compound  space group  method  result
HfZrTi2S8  C2/m, No. 12  PET-OMAD-S (machine-learned potential)  shear modulus (VRH average) 29.01 GPa; Hill-averaged Young's modulus 71.52 GPa; Poisson's ratio ν_H in the Hill approximation 0.233; aggregate compressional wave velocity V_P 4.444 km s⁻¹; polycrystalline transverse sound velocity 2.622 km s⁻¹; elastic Debye temperature θ_D 316.6 K
Ta4AlTe4Se4  F-43m, No. 216  MACE-MPA-0 (machine-learned potential)  shear modulus (VRH average) 28.05 GPa; Hill-averaged Young's modulus 73.27 GPa; elastic tensor component C11 97.07 GPa; elastic tensor component C12 45.99 GPa; elastic tensor component C44 29.85 GPa; Poisson's ratio ν_H in the Hill approximation 0.306
Y2Sc2AlN5  I4/mmm, No. 139  PET-OMAD-S (machine-learned potential)  shear modulus (VRH average) 136.7 GPa; Hill-averaged Young's modulus 326.3 GPa; elastic tensor component C11 367.0 GPa; elastic tensor component C12 60.79 GPa; elastic tensor component C13 87.13 GPa; elastic tensor component C33 395.3 GPa
HfSn3S7Se  Pm, No. 6  SevenNet-0+D3(BJ) (machine-learned potential)  shear modulus (VRH average) 17.22 GPa; Hill-averaged Young's modulus 43.85 GPa; Poisson's ratio ν_H in the Hill approximation 0.273